First-principles data

Q: What does DFT-HSE06 give for SrSiP2 (P41212, #92)?
A: The calculated least direct gap is 1.74 eV.

Task: estimate the DFT-HSE06 result for Rb6Mo2O9 (Fm-3m, #225).
Answer: calculated least direct gap 2.97 eV and calculated band gap with spin-orbit coupling 2.94 eV

Task: estimate the DFT-HSE06 result for GeB2O4 (Ama2, #40).
Answer: calculated least direct gap 5.66 eV and calculated band gap with spin-orbit coupling 5.53 eV

Task: estimate the DFT-HSE06 result for LaInN2 (Pbca, #61).
Answer: calculated least direct gap 2.24 eV, calculated band gap with spin-orbit coupling 2.24 eV, density 7.11 g/cm³ and energy above competing phases 158 meV/atom

Q: What does DFT-HSE06 give for Cs2S4O13 (P-1, #2)?
A: The calculated least direct gap is 6.99 eV.

Q: What does DFT-HSE06 give for Zn4Ga3Al5O16 (P1, #1)?
A: The calculated least direct gap is 4.11 eV, the calculated band gap with spin-orbit coupling is 4.11 eV, the density is 5.23 g/cm³ and the energy above competing phases is 27 meV/atom.

Q: What does DFT-HSE06 give for TlAcW2O8 (I-4, #82)?
A: The calculated least direct gap is 4.48 eV and the calculated band gap with spin-orbit coupling is 4.43 eV.

Q: What does DFT-HSE06 give for Ag2CdSnTe2Se2 (Fmm2, #42)?
A: The calculated least direct gap is 0.41 eV.